First-principles data

Ba2Cd (I4/mmm), (110) surface, 17.8 Å film by PBEsol+SOC → DOS near EF (about ±0.2 eV) 1.111 states/eV per atom
VGa₃ (1 0 0) surface (I4/mmm, #139), 3.7 Å thick film by r²SCAN → DOS near EF (about ±0.2 eV) 0.643 states/eV per atom, maximum atom-resolved spin moment 2.476 μ_B
Ag₄Al₅ (1 0 0) surface (P1̄, #2), 8.1 Å thick film by r²SCAN (remark: doubtful) → DOS near EF (about ±0.2 eV) 0.388 states/eV per atom
CuInSn (P4/nmm), (100) surface, 4.5 Å film by LDA (remark: doubtful) → DOS near EF (about ±0.2 eV) 0.385 states/eV per atom
MnIr₃Al₂ (P3̄m1, #164) by SCAN+rVV10 → DOS near EF (about ±0.2 eV) 0.323 states/eV per atom, spin polarization around the Fermi energy 68.63 %, maximum atom-resolved spin moment 3.712 μ_B
ZrCu₂Ga (P6₃/mmc, #194) by SG4 → DOS near EF (about ±0.2 eV) 0.447 states/eV per atom
V₂MoSe₆ (C2/m, #12), two-dimensional (2D) nanosheet, 1 ML by rVV10 (remark: doubtful: the average over energy may be far from the value at the Fermi level itself, and can even change the other way) → DOS near EF (about ±0.2 eV) 0.385 states/eV per atom
Ti₂MoNi (1 1 0) surface (P4/mmm, #123), 8.7 Å thick film by v2-sregTM → DOS near EF (about ±0.2 eV) 1.064 states/eV per atom
V₄AlC₂P (112̄0) surface (P6̄m2, #187), 7.4 Å thick film by r²SCAN → DOS near EF (about ±0.2 eV) 0.746 states/eV per atom
Nb₂PdSi₂ (1 0 1) surface (P4/mbm, #127), 12.7 Å thick film by HISS → DOS near EF (about ±0.2 eV) 0.398 states/eV per atom
ScZrPSe (112̄0) surface (R3m, #160), 3.7 Å thick film by r²SCAN → DOS near EF (about ±0.2 eV) 0.815 states/eV per atom
FeCo₄Al₃ (1 1 0) surface (P4/mmm, #123), 10.0 Å thick film by LDA → DOS near EF (about ±0.2 eV) 0.635 states/eV per atom, spin polarization around the Fermi energy -13.12 %, maximum atom-resolved spin moment 2.845 μ_B
ZrIrPdAl (1 1 0) surface (F4̄3m, #216), 6.7 Å thick film by HLE17 → DOS near EF (about ±0.2 eV) 0.614 states/eV per atom
C54 titanium digermanide by r²SCAN → DOS near EF (about ±0.2 eV) 0.334 states/eV per atom
Ti₄MoBi (0 1 0) surface (C2/m, #12), 3.4 Å thick film by r²SCAN → DOS near EF (about ±0.2 eV) 1.554 states/eV per atom
CaRhZn (0 1 0) surface (Pnma, #62), 8.7 Å thick film by HSE06 → DOS near EF (about ±0.2 eV) 0.300 states/eV per atom